{"formula": "hydroxylated monoclinic HfO2(-111), with 2.3 terminal OH, 2.3 bridging OH and 2.3 H2O per nm²", "case": "surface Hf atom (bonded to 8 O; 2.1 Å below the adsorbate-free surface's top heavy atom) beside reacted F2 (split into 2 × F (on Hf)), coverage 0.76 per nm²", "xc": "PBEsol ΔSCF on r2SCAN+rVV10 geometries", "remark": "its lab check passed, but had no case like this; other products may be lower; less sure for a transition metal in a compound", "ΔEB(Hf 4f7/2) relative to the substrate line [eV]": 0.15}